First-principles data

Task: estimate the HSE06 result for Sn_Ga-Vac_Ga in GaAs (global-minimum configuration found for each charge state).
Answer: relaxation volume ΔV_rel of the -1 charge state, Fermi energy at the valence band edge -4.5 Å³, relaxation volume of the defect with charge -1, electron chemical potential at the CBM -23.3 Å³, minimum dE_f/dε over defect orientations for biaxial tensile strain in the (001) plane, q = -1, EF at the VBM 14 meV/%, biaxial strain coefficient of the defect formation energy ((001) plane, tensile positive), highest value over all orientations, charge state -1, Fermi energy at the valence-band edge 32 meV/%, strain derivative of the defect formation energy for uniaxial stress along [110] (tensile strain positive), charge state -1, EF at the VBM, minimum over defect orientations -13 meV/% and max. dE_f/dε over orientations (uniaxial stress ∥ [110], tensile ε > 0, q = -1, EF = E_VBM) 35 meV/%

Q: What does HSE06 give for La_Hf-Ti_Hf in ordered Hf0.5Zr0.5O2 in #7 (chemically ordered alloy, most stable configuration at every charge state) (remark: the pair may not be bound; not checked against measurements)?
A: The relaxation volume ΔV_rel of the -3 charge state, Fermi energy at the valence band edge is 18.4 Å³ and the relaxation volume of the defect with charge -3, electron chemical potential at the CBM is 13.2 Å³.

Q: What does HSE06 give for Al_Si-Zr_Si in quartz (SiO2) in #154 (global-minimum configuration found for each charge state) (remark: the pair may not be bound; not checked against measurements)?
A: The relaxation volume ΔV_rel of the -1 charge state, Fermi energy at the valence band edge is 31.6 Å³, the relaxation volume of the defect with charge -1, electron chemical potential at the CBM is 14.7 Å³, the biaxial strain coefficient of the formation energy ((001) plane, tensile strain positive) in charge state -1, Fermi energy at the valence-band maximum is -125 meV/%, the strain derivative of the defect formation energy for uniaxial stress along [100] (tensile strain positive), charge state -1, EF at the VBM, minimum over defect orientations is -87 meV/% and the max. dE_f/dε over orientations (uniaxial stress ∥ [100], tensile ε > 0, q = -1, EF = E_VBM) is -17 meV/%.

Task: estimate the DD-r2SCAN result for Si_Al-Si_Al in θ-Al2O3 in #12 (global-minimum configuration found for each charge state) (remark: not checked against measurements).
Answer: relaxation volume ΔV_rel of the -2 charge state, Fermi energy at the valence band edge 15.1 Å³, relaxation volume of the defect with charge -2, electron chemical potential at the CBM 0.6 Å³, biaxial strain coefficient of the formation energy ((001) plane, tensile strain positive) in charge state -2, Fermi energy at the valence-band maximum -177 meV/% and dE_f/dε (uniaxial stress ∥ [100], tensile ε > 0, q = -2, EF = E_VBM) -66 meV/%

Q: What does r2SCAN give for Rh_i in m-HfO2 (global-minimum configuration found for each charge state) (remark: not checked against measurements)?
A: The relaxation volume ΔV_rel of the -1 charge state, Fermi energy at the valence band edge is 10.2 Å³, the relaxation volume of the defect with charge -1, electron chemical potential at the CBM is 9.3 Å³, the biaxial strain coefficient of the formation energy ((001) plane, tensile strain positive) in charge state -1, Fermi energy at the valence-band maximum is -220 meV/% and the dE_f/dε (uniaxial stress ∥ [100], tensile ε > 0, q = -1, EF = E_VBM) is -84 meV/%.

Q: What does DD-r2SCAN give for S_N-N_i in GaN (global-minimum configuration found for each charge state) (remark: not checked against measurements)?
A: The relaxation volume ΔV_rel of the 0 charge state is 20.3 Å³, the biaxial strain coefficient of the formation energy, (001) plane, tensile strain positive, charge state q = 0 is -420 meV/%, the minimum ∂E_form/∂ε over orientations, uniaxial tension along [100] with lateral relaxation, charge state 0 is -186 meV/% and the dE_f/dε for uniaxial stress ∥ [100] (ε > 0 in tension, q = 0, max. over orientations) is -52 meV/%.

Task: estimate the HSE06 result for Sc_In in InP (global-minimum configuration found for each charge state).
Answer: relaxation volume ΔV_rel of the 0 charge state 1.3 Å³, biaxial strain coefficient of the formation energy, (001) plane, tensile strain positive, charge state q = 0 -5 meV/% and ∂E_form/∂ε for [110] uniaxial loading with free lateral relaxation, tensile strain positive, charge 0 -2 meV/%

Task: estimate the r2SCAN result for N_O-Na_Mg in MgO (global-minimum configuration found for each charge state) (remark: not checked against measurements).
Answer: relaxation volume ΔV_rel of the -1 charge state, Fermi energy at the valence band edge 8.3 Å³ and relaxation volume of the defect with charge -1, electron chemical potential at the CBM -1.5 Å³

Q: What does DD-r2SCAN give for Pt on Si's site next to interstitial O in diamond cubic Si in Fd-3m (in its lowest form at each charge)?
A: The relaxation volume ΔV_rel of the +1 charge state, Fermi energy at the valence band edge is 10.7 Å³, the relaxation volume of the defect with charge +1, electron chemical potential at the CBM is 8.0 Å³, the minimum dE_f/dε over defect orientations for biaxial tensile strain in the (001) plane, q = +1, EF at the VBM is -116 meV/%, the biaxial strain coefficient of the defect formation energy ((001) plane, tensile positive), highest value over all orientations, charge state +1, Fermi energy at the valence-band edge is -19 meV/%, the strain derivative of the defect formation energy for uniaxial stress along [110] (tensile strain positive), charge state +1, EF at the VBM, minimum over defect orientations is -119 meV/% and the max. dE_f/dε over orientations (uniaxial stress ∥ [110], tensile ε > 0, q = +1, EF = E_VBM) is 45 meV/%.

Task: estimate the HSE06 result for B on C's site next to S on C's site in 4H-SiC in P63mc (in its lowest form at each charge) (remark: not checked against measurements).
Answer: relaxation volume ΔV_rel of the +1 charge state, Fermi energy at the valence band edge 14.2 Å³, relaxation volume of the defect with charge +1, electron chemical potential at the CBM 14.6 Å³, biaxial strain coefficient of the formation energy ((001) plane, tensile strain positive) in charge state +1, Fermi energy at the valence-band maximum -416 meV/%, strain derivative of the defect formation energy for uniaxial stress along [100] (tensile strain positive), charge state +1, EF at the VBM, minimum over defect orientations -165 meV/% and max. dE_f/dε over orientations (uniaxial stress ∥ [100], tensile ε > 0, q = +1, EF = E_VBM) -164 meV/%

Q: What does HSE06 give for Ge on Y's site next to interstitial H in cubic Y2O3 in Ia-3 (in its lowest form at each charge) (remark: the pair may not be bound; not checked against measurements)?
A: The relaxation volume ΔV_rel of the -2 charge state, Fermi energy at the valence band edge is 11.0 Å³, the relaxation volume of the defect with charge -2, electron chemical potential at the CBM is 1.7 Å³, the minimum dE_f/dε over defect orientations for biaxial tensile strain in the (001) plane, q = -2, EF at the VBM is -126 meV/%, the biaxial strain coefficient of the defect formation energy ((001) plane, tensile positive), highest value over all orientations, charge state -2, Fermi energy at the valence-band edge is -87 meV/%, the strain derivative of the defect formation energy for uniaxial stress along [110] (tensile strain positive), charge state -2, EF at the VBM, minimum over defect orientations is -77 meV/% and the max. dE_f/dε over orientations (uniaxial stress ∥ [110], tensile ε > 0, q = -2, EF = E_VBM) is 7 meV/%.

Task: estimate the r2SCAN result for Be_Al-Be_Al in AlN (global-minimum configuration found for each charge state) (remark: the pair may not be bound; not checked against measurements).
Answer: relaxation volume ΔV_rel of the -2 charge state, Fermi energy at the valence band edge -7.3 Å³, relaxation volume of the defect with charge -2, electron chemical potential at the CBM -20.8 Å³, biaxial strain coefficient of the formation energy ((001) plane, tensile strain positive) in charge state -2, Fermi energy at the valence-band maximum -72 meV/%, strain derivative of the defect formation energy for uniaxial stress along [100] (tensile strain positive), charge state -2, EF at the VBM, minimum over defect orientations -31 meV/% and max. dE_f/dε over orientations (uniaxial stress ∥ [100], tensile ε > 0, q = -2, EF = E_VBM) -23 meV/%